DFT results

r²SCAN predicts that elemental bismuth (Bi) [P6/mmm] has a heat of formation of 0.12 eV atom⁻¹.
r2SCAN+rVV10 gives TaRhP [Pnma] a heat of formation of -0.88 eV atom⁻¹.
HSE06+D3 gives chalcopyrite LiGaTe2 [I-42d] a heat of formation of -0.71 eV atom⁻¹.
PBEsol predicts that Y2BiO2 [I4/mmm] has a heat of formation of -2.78 eV atom⁻¹.
r²SCAN gives Ag<sub>8</sub>In<sub>8</sub>NTe<sub>15</sub> [C2] a heat of formation of -0.28 eV atom⁻¹.
HSE06 gives K2MgSiO4 [Pca21] a heat of formation of -2.52 eV atom⁻¹.
r2SCAN+rVV10 gives HgGa<sub>4</sub>As<sub>4</sub>S [R3m] a heat of formation of -0.41 eV atom⁻¹.
r²SCAN predicts that Co<sub>3</sub>GeSi<sub>2</sub> [P6/mmm] has a heat of formation of -0.25 eV atom⁻¹.
r2SCAN+rVV10 predicts that MgCdTe2 [P-4m2] has a heat of formation of -0.77 eV atom⁻¹.
r²SCAN gives Ca<sub>4</sub>Zr<sub>3</sub>TaV<sub>8</sub>O<sub>32</sub> [I-42m] a heat of formation of -3.00 eV atom⁻¹.
r²SCAN gives Mg<sub>2</sub>Cu<sub>3</sub>Si [P6<sub>3</sub>/mmc] a heat of formation of -0.24 eV atom⁻¹.
r2SCAN+U predicts that Mg<sub>7</sub>FeSi<sub>4</sub>O<sub>16</sub> [P-1] has a heat of formation of -3.04 eV atom⁻¹.
r²SCAN predicts that PtAl<sub>7</sub>W<sub>12</sub>O<sub>48</sub> [P1] has a heat of formation of -2.47 eV atom⁻¹.
r2SCAN+rVV10 predicts that pyrochlore yttrium zirconate has a heat of formation of -3.84 eV atom⁻¹. Experimentally, Y2Zr2O7 (Fm-3m) has a formation enthalpy of -985.18 kcal/mol (298 K).
r2SCAN+rVV10 predicts that β-manganese(IV) oxide has a heat of formation of -2.08 eV atom⁻¹. Measurements on MnO2 (P42/mnm) find a formation enthalpy of -520.03 kJ/mol (pyrolusite, 298 K).
r2SCAN+rVV10 gives In<sub>7</sub>NbSe<sub>20</sub> [P1] a heat of formation of -0.42 eV atom⁻¹.
r²SCAN predicts that BaSr<sub>4</sub>O<sub>5</sub> [R-3m] has a heat of formation of -2.93 eV atom⁻¹.
r²SCAN gives Ti<sub>5</sub>Te<sub>8</sub> [C2/m] (spin polarisation off) a heat of formation of -0.84 eV atom⁻¹.
r²SCAN predicts that Y2CuS [Cmcm] has a heat of formation of -1.28 eV atom⁻¹.
r²SCAN gives cerium ruthenium osmium boride (CeRu₂OsB₂) [Cmmm] a heat of formation of -0.50 eV atom⁻¹.
r2SCANh predicts that Ag<sub>16</sub>MgBe<sub>7</sub>Ge<sub>8</sub>S<sub>32</sub> [I-4] has a heat of formation of -0.57 eV atom⁻¹.
r²SCAN predicts that Co<sub>3</sub>Ni<sub>7</sub> [C2/m] has a heat of formation of 0.00 eV atom⁻¹.
r²SCAN predicts that Al2RuO6 [P42/mnm] has a heat of formation of -2.20 eV atom⁻¹.
r²SCAN predicts that AgNb<sub>8</sub>Mo<sub>3</sub>O<sub>30</sub>(O<sub>2</sub>) [P1] has a heat of formation of -2.32 eV atom⁻¹.